DFT results

Q: What does RPBE//rev-vdW-DF2 give for Mo(PhEt)2 adsorbed on Mo(321) (PhEt: ethylbenzene) (remark: the same calculation in rev-vdW-DF2 missed its lab check on binding energies)?
A: The adsorption free energy in the harmonic approximation at 200 °C and 10 Pa is -1.63 eV, the adsorption free energy in the harmonic approximation at 300 °C and 10 Pa is -1.34 eV and the adsorption free energy in the harmonic approximation at 400 °C and 10 Pa is -1.06 eV.

Task: estimate the r2SCAN+rVV10//rev-vdW-DF2 result for the CH3CH(CH3)CH3 adsorbate on Ru(10-11) (remark: the same calculation in rev-vdW-DF2 missed its lab check on binding energies).
Answer: adsorption free energy in the harmonic approximation at 200 °C and 10 Pa 0.36 eV, adsorption free energy in the harmonic approximation at 300 °C and 10 Pa 0.58 eV and adsorption free energy in the harmonic approximation at 400 °C and 10 Pa 0.80 eV

Q: What does rev-vdW-DF2 give for Co(0001) slab with adsorbed atomic I (remark: this method missed its lab check on binding energies)?
A: The adsorption free energy in the harmonic approximation at 200 °C and 10 Pa is -2.26 eV, the adsorption free energy in the harmonic approximation at 300 °C and 10 Pa is -2.06 eV and the adsorption free energy in the harmonic approximation at 400 °C and 10 Pa is -1.85 eV.

Task: estimate the rev-vdW-DF2 result for cod adsorbed on Cu(111) (cod: 1,5-cyclooctadiene) (remark: this method missed its lab check on binding energies).
Answer: adsorption free energy in the harmonic approximation at 200 °C and 10 Pa 0.51 eV, adsorption free energy in the harmonic approximation at 300 °C and 10 Pa 0.76 eV and adsorption free energy in the harmonic approximation at 400 °C and 10 Pa 1.00 eV

Task: estimate the optB88-vdW//rev-vdW-DF2 result for the CH3Cl adsorbate on W(110) (remark: the same calculation in rev-vdW-DF2 missed its lab check on binding energies).
Answer: adsorption free energy in the harmonic approximation at 200 °C and 10 Pa 0.42 eV, adsorption free energy in the harmonic approximation at 300 °C and 10 Pa 0.63 eV and adsorption free energy in the harmonic approximation at 400 °C and 10 Pa 0.84 eV

Q: What does rev-vdW-DF2 give for Al(CH3CH(CH2)CH3)2(iPr-amd) adsorbed on Al/Ni-terminated NiAl(110) (iPr-amd: N,N'-diisopropylacetamidinate) (remark: this method missed its lab check on binding energies)?
A: The adsorption free energy in the harmonic approximation at 200 °C and 10 Pa is 0.38 eV, the adsorption free energy in the harmonic approximation at 300 °C and 10 Pa is 0.68 eV and the adsorption free energy in the harmonic approximation at 400 °C and 10 Pa is 0.98 eV.

Q: What does rev-vdW-DF2 give for Al(N(CH3)2)2(Me-amd) adsorbed on Al-terminated RuAl(100) (Me-amd: N,N'-dimethylacetamidinate) (remark: this method missed its lab check on binding energies)?
A: The adsorption free energy in the harmonic approximation at 200 °C and 10 Pa is -0.89 eV, the adsorption free energy in the harmonic approximation at 300 °C and 10 Pa is -0.49 eV and the adsorption free energy in the harmonic approximation at 400 °C and 10 Pa is -0.09 eV.

Q: What does r2SCAN+rVV10//rev-vdW-DF2 give for AlH(N(CH3)2)2 adsorbed on Al-terminated Al3Ta(110) (remark: the same calculation in rev-vdW-DF2 missed its lab check on binding energies)?
A: The adsorption free energy in the harmonic approximation at 200 °C and 10 Pa is -1.74 eV, the adsorption free energy in the harmonic approximation at 300 °C and 10 Pa is -1.42 eV and the adsorption free energy in the harmonic approximation at 400 °C and 10 Pa is -1.11 eV.

Task: estimate the optB88-vdW//rev-vdW-DF2 result for C2H4 adsorbed on the Co/Si termination of CoSi(100) (remark: the same calculation in rev-vdW-DF2 missed its lab check on binding energies).
Answer: adsorption free energy in the harmonic approximation at 200 °C and 10 Pa -0.07 eV, adsorption free energy in the harmonic approximation at 300 °C and 10 Pa 0.17 eV and adsorption free energy in the harmonic approximation at 400 °C and 10 Pa 0.41 eV

Q: What does RPBE//rev-vdW-DF2 give for MoI4 adsorbed on Mo/Si-terminated tetragonal MoSi2(110) (remark: the same calculation in rev-vdW-DF2 missed its lab check on binding energies)?
A: The adsorption free energy in the harmonic approximation at 200 °C and 10 Pa is -2.28 eV, the adsorption free energy in the harmonic approximation at 300 °C and 10 Pa is -1.98 eV and the adsorption free energy in the harmonic approximation at 400 °C and 10 Pa is -1.67 eV.

Task: estimate the rev-vdW-DF2 result for the CH3NNH adsorbate on Pt(111) (remark: this method missed its lab check on binding energies).
Answer: adsorption free energy in the harmonic approximation at 200 °C and 10 Pa -0.36 eV, adsorption free energy in the harmonic approximation at 300 °C and 10 Pa -0.09 eV and adsorption free energy in the harmonic approximation at 400 °C and 10 Pa 0.16 eV

Q: What does r2SCAN+rVV10//rev-vdW-DF2 give for AlH2(CH3CH(CH3)O) adsorbed on Al-terminated γ-TiAl(110) (remark: the same calculation in rev-vdW-DF2 missed its lab check on binding energies; some starts fell apart, so it may be short-lived; the slab's lower magnetic state isn't used)?
A: The adsorption free energy in the harmonic approximation at 200 °C and 10 Pa is -1.24 eV, the adsorption free energy in the harmonic approximation at 300 °C and 10 Pa is -0.96 eV and the adsorption free energy in the harmonic approximation at 400 °C and 10 Pa is -0.67 eV.

Q: What does optB88-vdW//rev-vdW-DF2 give for HF on the Al-terminated (001) surface of θ-phase CuAl2 (remark: the same calculation in rev-vdW-DF2 missed its lab check on binding energies; some starts fell apart, so it may be short-lived)?
A: The adsorption free energy in the harmonic approximation at 200 °C and 10 Pa is 0.75 eV, the adsorption free energy in the harmonic approximation at 300 °C and 10 Pa is 0.94 eV and the adsorption free energy in the harmonic approximation at 400 °C and 10 Pa is 1.14 eV.

Q: What does optB88-vdW//rev-vdW-DF2 give for Al(Me-amd)(CH3)2 adsorbed on Al/Co-terminated CoAl(110) (Me-amd: N,N'-dimethylacetamidinate) (remark: the same calculation in rev-vdW-DF2 missed its lab check on binding energies; a bond is so stretched that an adsorbate may be little more than its pieces)?
A: The adsorption free energy in the harmonic approximation at 200 °C and 10 Pa is -0.28 eV, the adsorption free energy in the harmonic approximation at 300 °C and 10 Pa is 0.05 eV and the adsorption free energy in the harmonic approximation at 400 °C and 10 Pa is 0.38 eV.

Q: What does r2SCAN+rVV10//rev-vdW-DF2 give for SiH3I adsorbed on Si/Ti-terminated C54-TiSi2(131) (axes a < b < c) (remark: the same calculation in rev-vdW-DF2 missed its lab check on binding energies; some starts fell apart, so it may be short-lived)?
A: The adsorption free energy in the harmonic approximation at 200 °C and 10 Pa is -0.53 eV, the adsorption free energy in the harmonic approximation at 300 °C and 10 Pa is -0.28 eV and the adsorption free energy in the harmonic approximation at 400 °C and 10 Pa is -0.03 eV.

Task: estimate the optB88-vdW//rev-vdW-DF2 result for cod adsorbed on Ir(211) (cod: 1,5-cyclooctadiene) (remark: the same calculation in rev-vdW-DF2 missed its lab check on binding energies).
Answer: adsorption free energy in the harmonic approximation at 200 °C and 10 Pa -1.73 eV, adsorption free energy in the harmonic approximation at 300 °C and 10 Pa -1.43 eV and adsorption free energy in the harmonic approximation at 400 °C and 10 Pa -1.14 eV

Q: What does optB88-vdW//rev-vdW-DF2 give for PF3(ads) on β-Mo2N(001) (Mo/N-term.) (remark: the same calculation in rev-vdW-DF2 missed its lab check on binding energies; some starts fell apart, so it may be short-lived)?
A: The adsorption free energy in the harmonic approximation at 200 °C and 10 Pa is -0.24 eV, the adsorption free energy in the harmonic approximation at 300 °C and 10 Pa is 0.01 eV and the adsorption free energy in the harmonic approximation at 400 °C and 10 Pa is 0.25 eV.

Task: estimate the r2SCAN+rVV10//rev-vdW-DF2 result for C2H6 adsorbed on Si/Ti-terminated Ti5Si3(0001) (remark: the same calculation in rev-vdW-DF2 missed its lab check on binding energies; run without spin, with rev-vdW-DF2's change with spin added; the program warned about an electronic state).
Answer: adsorption free energy in the harmonic approximation at 200 °C and 10 Pa 0.64 eV, adsorption free energy in the harmonic approximation at 300 °C and 10 Pa 0.85 eV and adsorption free energy in the harmonic approximation at 400 °C and 10 Pa 1.05 eV

Q: What does optB88-vdW//rev-vdW-DF2 give for RhCl3 adsorbed on the Al/Rh termination of RhAl(110) (remark: the same calculation in rev-vdW-DF2 missed its lab check on binding energies; some starts fell apart, so it may be short-lived)?
A: The adsorption free energy in the harmonic approximation at 200 °C and 10 Pa is -3.19 eV, the adsorption free energy in the harmonic approximation at 300 °C and 10 Pa is -2.92 eV and the adsorption free energy in the harmonic approximation at 400 °C and 10 Pa is -2.64 eV.

Task: estimate the r2SCAN+rVV10//rev-vdW-DF2 result for SiF4 adsorbed on the Ni/Si termination of NiSi(111) (remark: the same calculation in rev-vdW-DF2 missed its lab check on binding energies).
Answer: adsorption free energy in the harmonic approximation at 200 °C and 10 Pa 0.80 eV, adsorption free energy in the harmonic approximation at 300 °C and 10 Pa 1.01 eV and adsorption free energy in the harmonic approximation at 400 °C and 10 Pa 1.22 eV

Task: estimate the r2SCAN+rVV10//rev-vdW-DF2 result for Al(C2H5)2I on Al-terminated Al3Ti(110) (remark: the same calculation in rev-vdW-DF2 missed its lab check on binding energies; some starts fell apart, so it may be short-lived).
Answer: adsorption free energy in the harmonic approximation at 200 °C and 10 Pa -0.04 eV, adsorption free energy in the harmonic approximation at 300 °C and 10 Pa 0.25 eV and adsorption free energy in the harmonic approximation at 400 °C and 10 Pa 0.53 eV

Q: What does optB88-vdW//rev-vdW-DF2 give for C2H2 adsorbed on Al/Ir-terminated IrAl(110) (remark: the same calculation in rev-vdW-DF2 missed its lab check on binding energies)?
A: The adsorption free energy in the harmonic approximation at 200 °C and 10 Pa is -1.31 eV, the adsorption free energy in the harmonic approximation at 300 °C and 10 Pa is -1.05 eV and the adsorption free energy in the harmonic approximation at 400 °C and 10 Pa is -0.79 eV.

Q: What does RPBE//rev-vdW-DF2 give for WO2 surface species on an WSi2(112) slab (tetragonal, Si-terminated) (remark: the same calculation in rev-vdW-DF2 missed its lab check on binding energies; the surface itself rearranges)?
A: The adsorption free energy in the harmonic approximation at 200 °C and 10 Pa is -3.48 eV, the adsorption free energy in the harmonic approximation at 300 °C and 10 Pa is -3.20 eV and the adsorption free energy in the harmonic approximation at 400 °C and 10 Pa is -2.92 eV.

Task: estimate the optB88-vdW//rev-vdW-DF2 result for SiH3F on Si-terminated CoSi2(111) (remark: the same calculation in rev-vdW-DF2 missed its lab check on binding energies).
Answer: adsorption free energy in the harmonic approximation at 200 °C and 10 Pa 0.74 eV, adsorption free energy in the harmonic approximation at 300 °C and 10 Pa 0.95 eV and adsorption free energy in the harmonic approximation at 400 °C and 10 Pa 1.15 eV